At the scalar-relativistic r2SCAN level, a pair of neutral N and Rb atoms in vacuum (lowest-energy state found, separate α and β spatial orbitals) shows a N↑ − N↓ at 1.2 Å separation of 0.00, a N↑ − N↓ at 1.3 Å separation of 0.00, a N↑ − N↓ at 1.4 Å separation of 0.00, a N↑ − N↓ at 1.5 Å separation of 0.00, a N↑ − N↓ at 1.6 Å separation of 0.00 and a N↑ − N↓ at 1.8 Å separation of 2. At the r2SCAN with spin–orbit coupling + Boltzmann transport with a constant mean free path level, Lu6MoSb2 [P-62m] (r2SCAN structure) (remark: the same calculation in r2SCAN missed its lab check; without dispersion, so weakly bound layers or chains may lie too far apart; so anisotropic that a polycrystal's value can lie far from the mean) shows a 295 K Hall concentration (unsigned, from the mean Hall coefficient) of 0.434 ×10²² cm⁻³ and a carrier Hall mobility normalised to a mean free path of 1 nm at 295 K of 1.41 cm² V⁻¹ s⁻¹. According to optB88-vdW//rev-vdW-DF2, the reaction CH* → C* + H* on Rh(111) precovered with 6.0 I per nm² (1.01 nm² cell) (remark: not checked against measurements) has an energy of reaction with all species adsorbed separately of 0.76 eV. According to CCSD(T)//PBE0-D3(BJ), the gas-phase reaction InMe3(OH2) → InMe3 + H2O has a bond dissociation enthalpy at 298 K of 36.9 kJ/mol.